{"formula": "the gas-phase ligand exchange TaI5 + TiCl4 → TaClI4 + TiCl3I", "xc": "transition-state theory with Eckart tunneling on ωB97M-V//ωB97X-D3(BJ)", "remark": "not checked against measurements; overstated, as the saddle lies below the reactants", "high-pressure-limit log₁₀(reaction efficiency per collision) at 100 °C": -4.2, "high-pressure-limit log₁₀(reaction efficiency per collision) at 200 °C": -4.6, "high-pressure-limit log₁₀(reaction efficiency per collision) at 300 °C": -4.9, "high-pressure-limit log₁₀(reaction efficiency per collision) at 400 °C": -5.1}
{"formula": "gas-phase proton-transfer reaction Si(NH₂)(OCH₃)₃ + NH₃ → Si(NH₂)₂(OCH₃)₂ + CH₃OH", "xc": "transition-state theory with Eckart tunneling on ωB97M-V//ωB97X-D3(BJ)", "remark": "this method missed its lab check on rates", "high-pressure-limit log₁₀(reaction efficiency per collision) at 100 °C": -20.6, "high-pressure-limit log₁₀(reaction efficiency per collision) at 200 °C": -17.5, "high-pressure-limit log₁₀(reaction efficiency per collision) at 300 °C": -15.4, "high-pressure-limit log₁₀(reaction efficiency per collision) at 400 °C": -13.9}
{"formula": "Rh(Me-amd)(CO)₂ + NH₂ → Rh(CH₃NC(CH₃)NCH₂)(CO)₂ + NH₃ in the gas phase", "case": "Me-amd: N,N'-dimethylacetamidinate", "xc": "transition-state theory with Eckart tunneling on ωB97M-V//ωB97X-D3(BJ)", "remark": "not checked against measurements; overstated, as the saddle lies below the reactants", "high-pressure-limit log₁₀(reaction efficiency per collision) at 100 °C": -4.3, "high-pressure-limit log₁₀(reaction efficiency per collision) at 200 °C": -4.5, "high-pressure-limit log₁₀(reaction efficiency per collision) at 300 °C": -4.6, "high-pressure-limit log₁₀(reaction efficiency per collision) at 400 °C": -4.6}
{"formula": "gas-phase proton-transfer reaction NbClF₄ + HCl → NbCl₂F₃ + HF", "xc": "transition-state theory with Eckart tunneling on ωB97M-V//ωB97X-D3(BJ)", "remark": "this method missed its lab check on rates", "high-pressure-limit log₁₀(reaction efficiency per collision) at 100 °C": -8.5, "high-pressure-limit log₁₀(reaction efficiency per collision) at 200 °C": -7.6, "high-pressure-limit log₁₀(reaction efficiency per collision) at 300 °C": -7.0, "high-pressure-limit log₁₀(reaction efficiency per collision) at 400 °C": -6.5}
{"formula": "the gas-phase ligand exchange SiH2I2 + Al(N(CH3)2)3 → SiHI2N(CH3)2 + AlH(N(CH3)2)2", "xc": "transition-state theory with Eckart tunneling on ωB97M-V//ωB97X-D3(BJ)", "remark": "not checked against measurements; part of the path wasn't followed, so the barrier may be higher; a far lower saddle may exist; overstated, as the saddle lies below the reactants", "high-pressure-limit log₁₀(reaction efficiency per collision) at 100 °C": -5.4, "high-pressure-limit log₁₀(reaction efficiency per collision) at 200 °C": -5.6, "high-pressure-limit log₁₀(reaction efficiency per collision) at 300 °C": -5.7, "high-pressure-limit log₁₀(reaction efficiency per collision) at 400 °C": -5.8}
{"formula": "the gas-phase ligand exchange Nb(CH3)3Cl2 + BH3 → NbH(CH3)2Cl2 + BH2CH3", "xc": "transition-state theory with Eckart tunneling on ωB97M-V//ωB97X-D3(BJ)", "remark": "not checked against measurements; part of the path wasn't followed, so the barrier may be higher", "high-pressure-limit log₁₀(reaction efficiency per collision) at 100 °C": -7.2, "high-pressure-limit log₁₀(reaction efficiency per collision) at 200 °C": -6.4, "high-pressure-limit log₁₀(reaction efficiency per collision) at 300 °C": -5.9, "high-pressure-limit log₁₀(reaction efficiency per collision) at 400 °C": -5.5}
{"formula": "the gas-phase oxidative addition Rh(acac)(cod) + CH4 → RhH(acac)(CH3)(cod)", "case": "acac: acetylacetonate, cod: 1,5-cyclooctadiene", "xc": "transition-state theory with Eckart tunneling on ωB97M-V//ωB97X-D3(BJ)", "remark": "this method missed its lab check on rates; may be far slower at low pressure", "high-pressure-limit log₁₀(reaction efficiency per collision) at 100 °C": -25.7, "high-pressure-limit log₁₀(reaction efficiency per collision) at 200 °C": -21.1, "high-pressure-limit log₁₀(reaction efficiency per collision) at 300 °C": -18.0, "high-pressure-limit log₁₀(reaction efficiency per collision) at 400 °C": -15.9}
{"formula": "gas-phase reaction Ir(EtCp)(CO)2 + CH₃ → Ir(cyclo[C(CH₂CH₂)CHCHCHCH])(CO)₂ + CH₄", "xc": "transition-state theory with Eckart tunneling on ωB97M-V//ωB97X-D3(BJ)", "remark": "not checked against measurements", "high-pressure-limit log₁₀(reaction efficiency per collision) at 100 °C": -11.0, "high-pressure-limit log₁₀(reaction efficiency per collision) at 200 °C": -9.9, "high-pressure-limit log₁₀(reaction efficiency per collision) at 300 °C": -9.0, "high-pressure-limit log₁₀(reaction efficiency per collision) at 400 °C": -8.4}